Q: What does HSE06 give for Ca on Y's site next to interstitial H in cubic Y2O3 (space group Ia-3) (charge -1, spin 1/2, on the Y site with 6 O at a mean 2.28 Å, about C1 symmetry, nucleus: Ca with 6 O at 2.36 to 2.38 Å, part of the defect, 4.15 Å from the atom with the most spin) (remark: this charge is never the stable one; the isotropic part lacks core polarization)?
A: The principal ⁴³Ca hyperfine value (smallest in size) is -1.94 MHz, the principal ⁴³Ca hyperfine value (middle in size) is -1.96 MHz and the principal ⁴³Ca hyperfine value (largest in size) is -3.47 MHz.